Simulation summary

O vacancy in the vicinity of the a-InGaZnO4/a-SiO2 interface (depth in a-InGaZnO4 = 2.2 Å, relative to interface 2) was studied in HISS (remark: one site in one model; one charge is only metastable; the glass itself may hold the carrier; includes a wider rearrangement of the stack; an unsure charge correction; a lower structure may be missing; the same calculation in HSE06 missed its lab check), where its Fermi level above the amorphous InGaZnO4 VBM at which charge states +2 and +1 have equal formation energy equals 3.95 eV.
Within HISS, nitrogen on the oxygen site near the interface of a-Al2O3 on a-InGaZnO4 (depth in a-InGaZnO4 = 0.6 Å, relative to interface 2) (remark: one site in one model; a metastable level in HSE06; includes a wider rearrangement of the stack; an unsure charge correction; the same calculation in HSE06 missed its lab check) is found to have a Fermi level above the amorphous InGaZnO4 VBM at which charge states +3 and +2 have equal formation energy of 2.08 eV and a Fermi level above the amorphous InGaZnO4 VBM at which charge states +2 and +1 have equal formation energy of 1.42 eV.
Within HISS, indium on the hafnium site near the interface of a-HfO2 on a-InGaZnO4 (2.1 Å deep in the a-HfO2 layer measured from interface 1, bonded to 7 O) (remark: one site in one model; a metastable level in HSE06; involves a charge at which the stack's own anions bond to each other; the same calculation in HSE06 missed its lab check) is found to have a Fermi level above the amorphous InGaZnO4 VBM at which charge states +1 and 0 have equal formation energy of 2.55 eV.